Task: estimate the DFT-r2SCAN result for H segregated to the coincidence interface between Mo(110) and N-terminated wurtzite AlN(000-1) (most stable site, one solute atom per 0.84 nm², matched at 6:5 surface cells, rotated by 19.5°, AlN strained by 1.4% and -0.6%) (remark: an idealized interface, with no sites tried inside the AlN).
Answer: d_min(H-Mo) at the H solute 1.82 Å, d_min(H-N) at the H solute 2.32 Å, Bader charge of solute H -0.45 e and atomic volume of the H solute (Voronoi) 9.2 Å^3

Task: estimate the ωB97X-D3(BJ) result for gas-phase abstraction from CoCl2 by atomic hydrogen to form CoCl and HCl.
Answer: ΔS‡ for the triplet channel referenced to the isolated reactants (T = 298 K, p = 1 bar) -90.3 J/(mol K) and ZPE correction to ΔH‡ (triplet surface, relative to separated reactants) 10.5 kJ mol⁻¹

Task: estimate the ωB97X-D3(BJ) result for the reactant complex of the gas-phase reaction HfCpCl3 + HOSiH2OSiH2OH → Hf(OSiH2OSiH2OH)CpCl2 + HCl (singlet; second reactant: a molecular model of a pair of neighbouring silanols; surface modeled: silica).
Answer: scissile Hf–Cl bond distance 2.51 Å, Hf-Cl Mayer bond order (bond broken by the reaction) 0.84, scissile H–O bond distance 0.97 Å, H-O Mayer bond order (bond broken by the reaction) 0.87, distance between the Hf and O atoms that become bonded in the reaction 2.37 Å and Mayer bond order of the Hf–O bond formed in the reaction 0.35

Q: What does r²SCAN-D4/SMD//B3LYP-D4 with no outer waters give for the aqueous conversion of [Cu(HO2)(H2O)4]⁺ (square pyramidal, doublet, ligand bound by 1 O, protonated at O) to [Cu(HO2)(H2O)5]⁺ (octahedral, doublet, ligand bound by 1 O, protonated at O) (balanced by liquid water; ligand, in any protonation state: peroxide) (remark: not checked against measurements)?
A: The ΔG°(25 °C) is 6.0 kJ mol⁻¹.

Task: estimate the rev-vdW-DF2//PBE0-D3(BJ) result for the gas-phase reaction RuH2(PF3)4 → RuH2(PF3)3 + PF3 (remark: the same calculation in ωB97M-V missed its lab check).
Answer: enthalpy change for the reaction at 298 K 169.6 kJ mol⁻¹

Task: estimate the optB88-vdW//rev-vdW-DF2 result for the dissociation step *Al(CH2CHCH2)(CH3) → *Al(CH2CHCH2) + *CH3 on the (110) facet of RhAl terminated by both Al and Rh (remark: the same calculation in rev-vdW-DF2 missed its lab check).
Answer: transition-state energy relative to the adsorbed reactant 0.87 eV

Q: What does ωB97M-V//ωB97X-D3(BJ) give for the gas-phase dissociation HfH3(SH)⁺ (rearranged) → HfH2(SH)⁺ + H (remark: not checked against measurements)?
A: The D(0 K) is 1.59 eV.

Task: estimate the ωB97M-V//ωB97X-D3(BJ) result for gaseous FeBr(CO)2 (name: bromodicarbonyliron) (remark: not checked against measurements; unsure, as CCSD(T) disagrees; a ground state's spin is unsure; spin-contaminated).
Answer: EA_adiab 1.86 eV

Task: estimate the rev-vdW-DF2//r²SCAN+rVV10 result for the reaction [C2H3O2]* + Ru(EtCp)2 → EtCp* + [C2H3O2]Ru(EtCp)* (Ru(EtCp)2 = bis(ethylcyclopentadienyl)ruthenium) at a full inhibitor layer of acetic acid (bound by AcOH → C2H3O2* + ½ H2; 7.6 per nm²) on clean Ru(0001) (1.57 nm² cell) (remark: not checked against measurements; from a constrained structure, not a true saddle; its electronic state is in doubt).
Answer: apparent barrier (transition state vs. separated reactants) 8.03 eV and E_TS − E_IS, with the adsorbed state as initial state (IS) 8.45 eV

Task: estimate the rev-vdW-DF2 result for the reaction SiI* → I* + Si* on Si-terminated TaSi2(10-12) (remark: this method missed its lab check; the saddle is mainly another motion than the bond's breaking).
Answer: transition-state energy relative to the adsorbed reactant 0.45 eV

Q: What does HSE06-D3(BJ)//r²SCAN+rVV10 give for the reaction C2H5O* + H2 → EtOH + H* at a full inhibitor layer of ethanol (bound by EtOH + OH* → C2H5O* + H2O; 5.9 per nm²) on amorphous HfO2 surface with an OH density of 6.7 nm⁻² (1.19 nm² cell) (remark: r2SCAN+rVV10 missed its lab check on layers' densities and losses; one patch of a glass that a learned potential made; the reference surface relaxed to a lower form)?
A: The E_TS − E_IS, with the adsorbed state as initial state (IS) is 1.16 eV, the apparent barrier (transition state vs. separated reactants) is 1.03 eV, the reaction energy to the adsorbed products, relative to the separated reactants is 0.87 eV, the overall energy change of reaction from isolated reactants to isolated products is 1.49 eV and the ΔE_des (gaseous product) is 0.63 eV.

Task: estimate the DD-RSH-CAM result for an In substitutional on Al (In(Al)) in MgAl2O4 spinel (space group Fd-3m, #227) (remark: this charge state isn't settled).
Answer: minimum In–O interatomic distance in charge state -2 2.28 Å and In dopant offset from the lattice site at q = -2 0.35 Å

Task: estimate the optB88-vdW//rev-vdW-DF2 result for the 1,3-cyclohexadiene/Mo(321) adsorption system (chd: 1,3-cyclohexadiene) (remark: the same calculation in rev-vdW-DF2 missed its lab check).
Answer: E_ads (negative if bound) -2.87 eV and formation energy w.r.t. CH4(g) + H2(g) 3.64 eV

Q: What does ωB97M-V//ωB97X-D3(BJ) give for gaseous SnF3(C2H4) (name: (ethylene)trifluorotin) (remark: not checked against measurements)?
A: The adiabatic electron affinity (AEA) with the anion as a loose complex of fragments is 4.07 eV.

Task: estimate the rev-vdW-DF2 result for MoCl5* on Si-terminated Mo5Si3(110) (remark: this method missed its lab check on binding energies).
Answer: ΔG_ads (harmonic approximation, 200 °C, 10 Pa) -2.37 eV, ΔG_ads (harmonic approximation, 300 °C, 10 Pa) -2.06 eV and ΔG_ads (harmonic approximation, 400 °C, 10 Pa) -1.75 eV

Q: What does ωB97M(2)//PBE0-D3(BJ) give for the gas-phase reaction ZrCp2(OiPr)2 → ZrCp2(OH)(OiPr) + propene (remark: not checked against measurements)?
A: The ΔH(298 K) of reaction is 76.4 kJ mol⁻¹.

Q: What does RPBE//rev-vdW-DF2 give for the C6H6 adsorbate on the silicon-terminated (111) face of C54-structured TiSi2 already covered by 17.6 additional silicon atoms per square nanometer (1.82 nm² cell) (remark: the same calculation in rev-vdW-DF2 missed its lab check on clean surfaces; the layer is metastable; the clean surface's cell may differ in width)?
A: The weakening of adsorption relative to the clean surface (positive if weaker) is 0.00 eV.

Q: What does RPBE give for NiAl (CsCl prototype), Σ5 (210)[001] symmetric tilt GB, S on Ni site (one solute atom per 0.73 nm²) (remark: not checked against measurements)?
A: The free-surface minus interface segregation energy per solute atom (Rice-Wang, negative = embrittling), with the most stable site on either fracture surface is -2.72 eV.

Q: What does r²SCAN+rVV10 give for a rutile-type TiO2–GeO2 superlattice with (101) interfaces (2 and 1 cation planes in turn, stress-free, space group P21/c) (remark: not checked against measurements)?
A: The calculated band gap is 2.38 eV.

Q: What does RPBE//rev-vdW-DF2 give for N(CH3)3* on Al-terminated RuAl(100) (remark: the same calculation in rev-vdW-DF2 missed its lab check)?
A: The E_ads (negative if bound) is -0.17 eV and the formation energy E_f with respect to gaseous CH4, NH3 and H2 is 2.99 eV.

Q: What does DFT-PBEsol give for randomly placed N atoms on C sites in TaC (space group Fm-3m) (5.8 per 100 lattice sites, or 12% of the C sites)?
A: The crystal density is 14.7 g/cm3 and the (V − V_perfect)/V_perfect at equal number of lattice sites (uncertainty ≥ 0.5 pp) is -0.4 %.

Q: What does rev-vdW-DF2 on r²SCAN+rVV10 geometries give for the reaction Si-O + NH3 → Si-NH2 + H-O of one molecule with one Si-O bond in organosilicate glass (SiCOH) with CH2 as a quarter of its bridges (modelled as Si32C16O48H32) (at one 1.64 Å bond picked as typical, with the attacked Si bonded to 2 O and 2 C, and the leaving O to 2 Si at an angle of 131° to the bond) (remark: not checked against measurements; the glass is a bond-switching model)?
A: The encounter complex energy relative to the infinitely separated molecule and glass is -0.21 eV.

Task: estimate the binary-encounter-Bethe (BEB) theory on Hartree-Fock orbitals with an ωB97M-V threshold result for gaseous SiMe2(NiPr2) (name: (diisopropylamido)dimethylsilicon) (remark: not checked against measurements).
Answer: total electron ionization (EI) cross-section maximum 27.1 Å² and electron energy at the ionization cross section maximum 73 eV

Task: estimate the PBE0-D3(BJ) result for the gas-phase reaction GaCl2(NC4H8) → GaCl2 + NC4H8 (NC4H8: pyrrolidino) (remark: not checked against measurements).
Answer: bond dissociation enthalpy, ΔH_298 285.6 kJ mol⁻¹ and reaction entropy ΔS_r (298 K, 1 bar) 182 J/(mol K)